Calculated properties

* columbium carbide [Fm-3m], osmium diffusion by exchange with a vacancy, on the Nb sublattice, in a pair with one Nb vacancy: RPBE on r2SCAN geometries (remark: the same calculation in r2SCAN missed its lab check; the ideal crystal is unstable in this method) activation energy for diffusion with a frozen-in vacancy concentration 3.82 eV
* isolated Al adatom on Al(111) with 0.25 ML of Mg substituted into the surface layer: r2SCAN+rVV10 (remark: not checked against measurements; the added element's arrangement is assumed) Ed (hopping, easiest direction) 0.736 eV, E_exch, barrier for swapping with a top-layer atom 0.761 eV
* ZB indium monophosphide, S_P-N_P pair, charge +1, atom: N with 4 In at 2.22 to 2.27 Å, part of the defect: r²SCAN ground-state Bader charge of N -1.26 e
* short-circuited Ta(111)/wurtzite Al0.86Sc0.14N(0001)/Ta(111) capacitor, 8 cation planes thick, ordered alloy with zigzag chains of the rarer cation, bcc Ta strained to fit the film, abrupt single-domain model, at the interface that the polarization points toward: r2SCAN+rVV10 (remark: not checked against measurements; an electrode reconstructed) number of contacts per unit area between film N and electrode Ta atoms 4.9 per nm², shortest N(film)–Ta(electrode) distance 2.46 Å, mean separation of film N and electrode Ta atoms in contact across the interface 2.47 Å, number of contacts per unit area between film Al and electrode Ta atoms 24.6 per nm², shortest Al(film)–Ta(electrode) distance 2.64 Å, mean separation of film Al and electrode Ta atoms in contact across the interface 2.91 Å
* Gd-substituted m-phase HfO2 (P21/c) with a Gd cation fraction of 6.25% and a compensating O-vacancy fraction of 1.56%, in-plane cell vectors of the polar phase's (001) plane scaled by -2% biaxial strain, own orientation of lowest energy, one special quasi-random Hf30Gd2O63 cell: PBEsol (remark: not checked against measurements) energy difference from the polar Pca2_1 film, E − E_film(Pca2_1) -29.4 meV per formula unit
* gaseous AsCl2(NEt2), name: dichloro(diethylamino)arsine: CCSD(T)//ωB97X-D3(BJ) (remark: not checked against measurements; the ion is at best metastable) adiabatic ionization energy 8.30 eV
* hydrogen interstitial defect in amorphous Ga-Sn-Zn oxide of metal composition Ga:Sn:Zn = 1:2:4, OH species in charge state -1, O–Ga bond length 1.91 Å, O–Zn bond length 1.93 Å, nonbonded H···O 1.6 Å to the next O: r²SCAN (remark: a learned potential made the glass; this method's wavenumbers just missed their lab check) O-H stretching mode frequency (harmonic) 2971 cm-1, length of the O–H bond 1.001 Å, net Bader charge of H 0.62 e
* uncharged aqueous species [Ce(C2H4NO2)2(OH)(H2O)3], dodecahedral, doublet, ligand bound by 2 amine N and 2 carboxyl O; ligand, in any protonation state: glycinate: B3LYP-D4/C-PCM with no outer waters d(O–H) of the most positively charged hydrogen 0.970 Å, zero-point energy (ZPE) 575.5 kJ mol⁻¹, CN(Ce) 8
* bulk InP (F-43m) in which Ca substitutes for 6.25% of the In (N_Ca = 1.2×10²¹ cm⁻³), periodic dopant array, charge state q = 0, cell fixed to the undoped r2SCAN+rVV10 lattice, no SOC: TASK on r2SCAN geometries (remark: the same calculation in HSE06 missed its lab check) calculated host band gap change from the same number of free holes alone (jellium countercharge, no dopant atoms) 0.029 eV, optical band gap widening (undoped host, same hole concentration, jellium background) 0.529 eV, optical effective mass m*_opt of the dopant-free host with as many holes and a uniform neutralizing background 0.526 m_0, unscreened intraband plasma energy ħω_p of the undoped host cell charged with an equal number of holes in jellium 1.79 eV
* the gas-phase reaction Al(CH3CH(CH3)O)(CH3)2 + Si(OH)2(OSiH3)2 → Al(OSi(OH)(OSiH3)2)(CH3)2 + CH3CH(CH3)OH, second reactant: a molecular model of a geminal silanol; surface modeled: silica: ωB97X-D3(BJ) (remark: the pair has a much lower bound form, so the molecule may stay on the site instead; the new group bends back onto the metal, which a surface may not allow) ΔS_rxn at 298 K and 1 bar -33.0 J/(mol K), change in zero-point energy on reaction 3.9 kJ mol⁻¹
* reaction [HfF3(H2O)5]⁺ + F⁻ ⇌ [HfF4(H2O)4] + H2O in aqueous solution: ωB97M-V/SMD//B3LYP-D4 with no outer waters (remark: this method missed its lab check; the method's mean absolute error on like measurements is 9.3 log units; a structure keeps a stray imaginary mode) log10 of the association constant at 25 °C 19.4, ΔG° of reaction at 25 °C -110.9 kJ mol⁻¹
* reaction Rh(CH3C(O)CHC(CH2)O)(cod)* → Rh(cod)* + CH3C(O)CHC(CH2)O* on Rh(100), cod: 1,5-cyclooctadiene: optB88-vdW//rev-vdW-DF2 (remark: this method puts whole depositions too far uphill; a bond is so stretched that an adsorbate may be little more than its pieces) energy change of the surface reaction, each species adsorbed on its own -0.40 eV
* beta-Si3N4 [P63/m], Tc on Si's site, charge -2, spin 1/2, about C1 symmetry, nucleus: Si with 4 N at 1.64 to 1.77 Å, 3.03 Å from the atom with the most spin: PBEsol on HSE06 geometries (remark: the isotropic part lacks core polarization) ²⁹Si isotropic hyperfine coupling constant -15.2 MHz, axial spin-dipolar term b of the ²⁹Si A-tensor (A∥ = a_iso + 2b) -1.41 MHz
* antipolar orthorhombic Pbca Hf0.5Zr0.5O2 with an uncompensated oxygen-vacancy concentration of 3.12% of O sites, in-plane cell vectors of the polar phase's (001) plane scaled by -2% biaxial strain, own orientation of lowest energy, one special quasi-random Hf16Zr16O62 cell: r²SCAN (remark: not checked against measurements) energy difference from the polar Pca2_1 film, E − E_film(Pca2_1) -41.4 meV per formula unit
* HfO2/SiO2/(001) Si heterostructure, O vacancy (charge 0; 0.1 Å into the amorphous HfO2 from the SiO2/HfO2 interface nearest the channel's upper face; nearest its centre are Si at 1.3 Å, O at 1.7 Å and Hf at 2.1 Å) in a stack: PBEsol on HSE06 geometries (remark: atoms' shifts narrowly missed their lab check; one small model of the interface; includes a wider rearrangement of the stack; atoms move off their sites) defect-induced initial-state ΔEB(Si 2p) for one atom at a distance of 1.3 Å from the defect center -0.31 eV, defect-induced initial-state ΔEB(O 1s) for one atom at a distance of 1.7 Å from the defect center 0.82 eV, defect-induced initial-state ΔEB(Hf 4f) for one atom at a distance of 2.1 Å from the defect center -0.19 eV, defect-induced initial-state ΔEB(O 1s) for one atom at a distance of 2.4 Å from the defect center 0.13 eV, defect-induced initial-state ΔEB(Hf 4f) for one atom at a distance of 2.5 Å from the defect center 0.37 eV, defect-induced initial-state ΔEB(O 1s) for one atom at a distance of 2.6 Å from the defect center -0.36 eV
* cubic strontium titanium trioxide, Y_Ti: r2SCAN with HSE06 band edges (remark: this method missed its lab check) highest stable defect charge state 1 e
* gaseous SeH(OMe), name: hydrido(methoxo)selenium: G0W0@ωB97X-D3(BJ)//ωB97X-D3(BJ) electron binding energy of occupied level 1, numbered downward from the highest with degenerate levels taken together 9.2 eV, electron binding energy of occupied level 2, numbered downward from the highest with degenerate levels taken together 10.9 eV, electron binding energy of occupied level 3, numbered downward from the highest with degenerate levels taken together 12.3 eV, electron binding energy of occupied level 4, numbered downward from the highest with degenerate levels taken together 13.5 eV, electron binding energy of occupied level 5, numbered downward from the highest with degenerate levels taken together 15.6 eV, electron binding energy of occupied level 6, numbered downward from the highest with degenerate levels taken together 16.0 eV
* tantalum(IV) carbide [Fm-3m], Ga_i migration: r²SCAN Bader charge on Ga in the most stable configuration -0.54 e, magnetic moment of the gallium atom in the minimum-energy configuration 0 μ_B, defect-induced volume change upon relaxation, lowest-energy state 20.1 Å^3, nearest gallium-carbon separation in the lowest-energy state 1.91 Å, nearest gallium-tantalum separation in the lowest-energy state 2.42 Å
* exit-channel complex of the gas-phase BBr3 + Al(CH3)2Cl → BBr2Cl + Al(CH3)2Br ligand exchange, total electron spin 0: ωB97X-D3(BJ) B–Br distance (bond broken in the reaction) 2.11 Å, Mayer bond order of the B–Br bond broken in the reaction 0.84, Al–Cl distance (bond broken in the reaction) 3.98 Å, Mayer bond order of the Al–Cl bond broken in the reaction 0.00, boron–chlorine distance for the bond that the reaction forms 1.78 Å, B-Cl Mayer bond order (bond formed by the reaction) 1.29
* α-cristobalite SiO2(101) with 4.9 Q³ silanols/nm², N atom (in a molecule with no bond to the surface; bonded to 2 C and Mo; accepting an H bond from O; one of 2 alike) of intact adsorbed Mo(NtBu)2(NMe2)2, adsorbate coverage of 0.61 per nm²: r2SCAN ΔSCF on r2SCAN+rVV10 geometries (remark: not checked against measurements) N 1s core-level shift (CLS) vs. N bonded to 2 C and Mo in gas-phase Mo(NtBu)2(NMe2)2 0.86 eV, initial-state part of the N 1s shift (relative to N bonded to 2 C and Mo in gaseous Mo(NtBu)2(NMe2)2) 1.43 eV, final-state (screening) part of the N 1s shift (relative to N bonded to 2 C and Mo in gaseous Mo(NtBu)2(NMe2)2) -0.57 eV
* perovskite-type NaTaO3, (001)-oriented film under +2% biaxial strain, Amm2 phase, pseudocubic axes with a ≤ b: LDA (remark: not checked against measurements; its symmetry isn't settled) mean Ta polar displacement along the a axis 0.049 Å, average polar shift of Ta in the b direction 0.000 Å, average polar displacement of Ta along c 0.000 Å
* amorphous In-Zn-O with In:Zn = 5:1, O atom (bonded to 4 In; 2.85 Å from the defect) at an O vacancy holding one H (charge +1; as H on metal; the missing O was bonded to 2 In and 1 Zn; nearest metals Zn at 1.9 Å, In at 2.2 Å, In at 2.6 Å, Zn at 2.7 Å and In at 3.3 Å): r²SCAN (remark: not checked against measurements; a learned potential made the glass; includes a lasting rearrangement of the glass; without the cell's charged background, about 0.2 eV higher per unit of positive charge; with the core hole its sign may differ) initial-state chemical shift of the O 1s binding energy from its mean in the defect-free film -0.05 eV, O 1s binding energy shift in the initial-state approximation, relative to the same atom without the defect -0.08 eV
* reaction 1/2 [ScBr3]2(g) + 5/4 Si2H6(g) → ScSi(s) + 3/2 SiBr2(g) + 15/4 H2(g): CCSD(T) with measured sublimation enthalpies and rev-vdW-DF2's formation energy of the solid reaction enthalpy at 298 K 3.22 eV
* N DB with two Si back bonds and one Ga back bond near the Si3N4/Al0.25Ga0.75N interfaces on the polar faces, 1.4 Å into the amorphous Si3N4 from interface 1, the metal face, (0001), of Al0.25Ga0.75N against Si3N4, total charge 0, reaction: N-H + H′2 → N-H′ + HH′: r2SCAN + transition-state theory with a kT/h prefactor (remark: one path at one site in one model; more than one step, with one saddle converged; not checked against measurements) lg(kf/s⁻¹), ZPE-corrected, at 125 °C -6.7, lg(kf/s⁻¹), ZPE-corrected, at 400 °C 1.6, log10(k_rev/s⁻¹) with zero-point energy correction at 125 °C -6.7, log10(k_rev/s⁻¹) with zero-point energy correction at 400 °C 1.6
* short-circuited TaN(111)/wz-Al0.86Sc0.14N(0001)/TaN(111) heterostructure with each electrode terminated by its Ta plane, 8-cation-plane alloy slab with ordered zigzag chains of the minor cation, TaN in the NaCl structure epitaxially strained to the slab, atomically abrupt contacts, no domain walls: RPBE on r2SCAN+rVV10 geometries (remark: the same calculation in r2SCAN+rVV10 missed its lab check; an electrode reconstructed; includes any change in the interface's bonding) n-type Schottky barrier for P away from the electrode relative to P toward it -0.18 eV
* ferroelectric LiTaO3 [R3c], Co on Li's site: r2SCAN with HSE06 band edges (remark: less sure for a partly filled d or f shell; the host's gap is unsure; this method missed its lab check) (2+/3+) charge transition level above the VBM 1.35 eV, (2+/3+) charge transition level below the CBM 4.08 eV, (+/2+) charge transition level above the VBM 2.48 eV, (+/2+) charge transition level below the CBM 2.96 eV, (0/+) charge transition level above the VBM 4.09 eV, (0/+) charge transition level below the CBM 1.34 eV
* hafnium(IV) carbide [Fm-3m], antimony diffusion by exchange with a vacancy, on the Hf sublattice, in a pair with one Hf vacancy: RPBE on r2SCAN geometries (remark: not checked against measurements; a lower path may be missing; activation energies built on it missed their lab check) migration energy for three-dimensional diffusion 5.31 eV, highest saddle-point energy for solute jumps, relative to the most stable solute–vacancy pair 2.82 eV
* amorphous La2Si2O7, one Ar atom: r2SCAN on r2SCAN+rVV10 geometries (remark: not checked against measurements; a learned potential made the glass) ΔE_sol (free gas → lowest-energy site, negative if exothermic, median over 5 cells) 0.69 eV
* gaseous SbH3, name: antimony trihydride: G0W0@ωB97X-D3(BJ)//ωB97X-D3(BJ) (remark: not checked against measurements) electron binding energy of occupied level 2, numbered downward from the highest with degenerate levels taken together 12.4 eV, electron binding energy of occupied level 3, numbered downward from the highest with degenerate levels taken together 18.7 eV
* H-covered GaN(0001), reaction GeH4(g) + H* → GeH3* + H2(g) (exchange with a surface group; the molecule's H atom bonds to the surface group's H atom, and the rest of the molecule stays on the surface) at a surface Ga atom, H on three top atoms in four, 1.05 nm² cell: ωB97M-V//r2SCAN+rVV10 (remark: not checked against measurements) energy of the adsorbed products relative to the separated reactants, before desorption -0.41 eV, desorption energy of the gas-phase product 0.02 eV
* amorphous In-Ga-Zn oxide (In:Ga:Zn = 3:2:1), hydroxyl's H at an O vacancy holding two H (charge +2): HSE06 on r2SCAN geometries (remark: such values missed their lab check, which had only other elements; a learned potential made the glass) average absolute value of C_Q(²H) across 8 sites 0.225 MHz, ²H quadrupole coupling e²qQ/h (C_Q), smallest magnitude among 8 sites 0.096 MHz, ²H nuclear quadrupole coupling constant C_Q (absolute value, maximum over 8 sites) 0.301 MHz, 1σ spread in the magnitude of C_Q(²H) across 8 sites 0.070 MHz, mean abs(C_Q) for ²H over the 3 sites whose O is coordinated to 2 In + 1 Ga 0.222 MHz, mean abs(C_Q) for ²H over the 4 sites whose O is coordinated to 1 In + 1 Ga 0.260 MHz
* molybdenum monophosphide [P-6m2], Ga_P, rich limits from the elemental reference phases or the onset of spontaneous vacancy formation, neglecting secondary compound phases: RPBE on r2SCAN geometries (remark: not checked against measurements) Ga impurity formation energy in the Mo-rich limit, referenced to bulk Ga 0.23 eV, Ga impurity formation energy in the P-rich limit, referenced to bulk Ga 1.49 eV